Within r2SCAN, ordered In₀.₂Ga₀.₄Al₀.₄N (R3m, No. 160) (remark: without LO-TO splitting) is found to have a highest zone-center phonon of 826 cm-1.